Computed values

| Crystal | Space group | Theory | Result |
|---|---|---|---|
| Na2MnPuSe4 | P2/m | r2SCAN meta-GGA | sizes of spin moments (with spin-orbit coupling, Mn) 4.43 μB; sizes of spin moments (with spin-orbit coupling, Pu) 4.11 μB; net spin moment (with spin-orbit coupling) 8.86 μB per formula unit |
| tetragonal FeHf₂Ta | P4/mmm, #123 | r2SCAN meta-GGA | sizes of spin moments (with spin-orbit coupling, Hf) 0.15 μB; sizes of spin moments (with spin-orbit coupling, Fe) 1.26 μB; net spin moment (with spin-orbit coupling) 0.53 μB per formula unit |
| rhombohedral Co₂Fe₇Hf₃ | R3̄m, #166 | r2SCAN meta-GGA | sizes of spin moments (with spin-orbit coupling, Co) 1.74 μB; net spin moment (with spin-orbit coupling) 17.29 μB per formula unit |
| TiCu2Au3 | P4/mmm | r2SCAN meta-GGA | sizes of spin moments (with spin-orbit coupling, Ti) 0.70 μB; net spin moment (with spin-orbit coupling) 0.89 μB per formula unit |